Crystal; Space group; Case; Method; Result
TaCu2LaBa2O9; P4/mmm; -; DFT (r2SCAN); ΔHf -2.50 eV/atom
Zn3MoN4; Pnma; -; hybrid DFT (HSE06); "calculated smallest valence-to-conduction band separation at the same k-point 3.07 eV; calculated band gap in the presence of spin-orbit coupling 3.00 eV; mass density 5.74 g cm⁻³; energy relative to competing phases 36 meV atom⁻¹"
Ag3Ge5P6; I-43m; -; r²SCAN+rVV10; net spin moment 0.00 Bohr magnetons per atom
Sn3MnO8; Pmmm; -; r²SCAN+rVV10; relative mass loss Δm/m0 for the first O2 release step 1.8 %
Li8Ge2TeSe7; P21/m; -; r²SCAN+rVV10; "mass density 3.68 g cm⁻³; energy relative to competing phases 19 meV atom⁻¹; atomisation energy per atom 3.40 eV/atom"
BiGd3O6; R-3; -; DFT (r2SCAN); "maximum local magnetic moment 6.86 Bohr magnetons; volume magnetization μ0M 0.00 T; energy advantage of parallel spin alignment over the best alternative arrangement -4 meV per magnetic atom"
CuTaO3; R-3c; (10-10) surface; r²SCAN+rVV10; ionization energy 4.88 eV
calcia; P63/mmc; -; r²SCAN, averaged at 300 K, over all directions; average hole effective mass 1.64 mₑ
Ti2Ba2Si3O12 (100) surface; P213; -; DFT (r2SCAN); ionization energy 6.62 eV
CuOs35; P-6m2; spin-paired calculation; DFT (r2SCAN); ΔHf 0.03 eV/atom
YKH4; R-3m; -; DFT (r2SCAN); "mass density 2.33 g cm⁻³; energy relative to competing phases 106 meV atom⁻¹; atomisation energy per atom 2.86 eV/atom"
Zn2NH2F3; Pmmn; -; hybrid DFT (HSE06); net spin moment 0.00 Bohr magnetons per atom
TiLuSi; I4/mmm; -; DFT-PBEsol; net spin moment 0.00 Bohr magnetons per atom
Pd2Ta; I4/mmm; -; DFT (LDA); net spin moment 0.00 Bohr magnetons per atom
Al2Zn3Sr4Si18; P23; spin-paired calculation; DFT (r2SCAN); ΔHf -0.19 eV/atom
In23GdAs8Se24 (110) surface; Cm; -; r²SCAN+rVV10; γ_surf 0.51 J/m2